Computed values

[r2SCAN] HfZr6Bi2 [P-62m]: spectral extent of optical hyperbolicity = 0.00 eV, interband ε2 averaged over 800–2500 nm = 44
[r2SCAN shifted to the HSE06 gap] IrPSe [Pbca]: refractive index along the a axis at 589 nm = 4.02, refractive index nb at 589 nm = 3.98, nc(589 nm) = 4.02
[r2SCAN+rVV10] Ba3Pt2Zn2As4 [P-3m1]: imaginary part of the dielectric constant due to interband transitions at 3 eV = 6.4, imaginary part of the dielectric constant due to interband transitions at 5 eV = 8.9
[r2SCAN shifted to the HSE06 gap] MgAl6O10 [Cm]: direct-transition absorption onset at α = 1 × 10⁴ cm⁻¹ = 6.56 eV, calculated energy difference ΔE (absorption onset minus band gap) = 1.03 eV, direct-transition absorption onset at α = 10 × 10⁴ cm⁻¹ = 7.97 eV, α_dir(589 nm) = 0.00 per μm, theoretical maximum power conversion efficiency of a 0.5 μm thick solar cell from direct absorption = 0.0 %
[r2SCAN] TiMoB4 [Immm]: compression modulus = 292 GPa
[r2SCAN] Pd4Si [Cmmm]: ΔHf = -0.47 eV/atom
[r2SCAN+rVV10 shifted to the HSE06 gap] In5Se5Cl [P2_1/m]: calculated energy difference ΔE (absorption onset minus band gap) = 0.21 eV, direct-transition absorption onset at α = 10 × 10⁴ cm⁻¹ = 2.49 eV, α_dir(589 nm) = 3.2 per μm, theoretical maximum power conversion efficiency of a 0.5 μm thick solar cell from direct absorption = 24.6 %
[r2SCAN] Sc2Ni3Si4 [Cmce]: ρλ product along the least favorable axis = 22.5 ×10⁻¹⁶ Ω m²
[r2SCAN] CaNb2O(P4O13)(P2O7) [C2/m]: niobium 4d occupation number per atom = 2.5, occupied Nb 4d band center relative to the valence band maximum = -4.28 eV, phosphorus 3p occupation number per atom = 1.1, occupied P 3p band center relative to the valence band maximum = -5.52 eV, oxygen 2p occupation number per atom = 5.0, occupied O 2p band center relative to the valence band maximum = -2.89 eV
[r2SCAN] CaAl11 [I4_1/amd]: unscreened free-carrier plasma energy ħω_p = 6.05 eV, smallest principal Drude plasma energy ħω_p = 5.60 eV, ħω of the lowest plasmon = 14.64 eV, negative of the ratio of the real to the imaginary part of the permittivity at 633 nm = 1.7, opaque-surface solar absorptance α_sol = 14 %, light transmittance τv of a 10 nm layer = 11 %
[r2SCAN] Mn2FeZn [P4mm]: density of states at the Fermi energy = 0.49 per eV per atom
[r2SCAN] Ta2Co3Si [P63/mmc]: average Ta Bader charge = 1.11 e, average Co Bader charge = -0.67 e, average Si Bader charge = -0.23 e
[HSE06] CrTcF6 [C2/m]: highest Cr on-site moment magnitude within atom-centered spheres = 2.46 μ_B, highest Tc on-site moment magnitude within atom-centered spheres = 1.24 μ_B
[r2SCAN+SOC] ZnMnCr4S8 [F-43m]: spin magnetisation = 0.32 T
[r2SCAN shifted to the HSE06 gap] BaHgCr2O8 [R-3]: static index of refraction (electronic only) = 2.17, high-frequency dielectric constant = 4.69, RI at 589 nm = 2.26, Δn(λ → ∞) = 0.042, birefringence Δn at 589 nm = 0.053, V-number = 16
[r2SCAN+U] NiSe3O9 [Cc]: shear modulus G = 18.0 GPa, Young's modulus (Y) = 46.4 GPa, Poisson ratio = 0.29, calculated density = 3.91 g/cm^3, bulk modulus −V(∂P/∂V) = 36.3 GPa, AU = 0.96